crystal & space group & observed & method & theoretical band-gap energy [eV] \\
\hline
SnPtLu & P-62m & - & PBE & 0.0 \\
AsTe & P21/c & - & vdW-DF-cx & 0.0 \\
AlCo$_{22}$Zr$_{6}$ & Fm-3m & - & r2SCAN & 0.0 \\
LaGaO3 & Imma & LaGaO3 (orthorhombic perovskite, Pnma): band gap 4.4 eV & HSE06 & 5.2 \\
Mg(HSO4)2·H2O & P2/c & - & DD-r²SCANH & 10.8 \\
InCuCs$_{2}$Cl$_{6}$ & Fm-3m & - & HSE06 with spin-orbit coupling & 1.2 \\
CrTa2O6 & P21/c & - & r²SCAN+U+rVV10 & 0.3 \\
Sc$_{2}$BPS$_{6}$ & R3 & - & HSE06 & 2.4 \\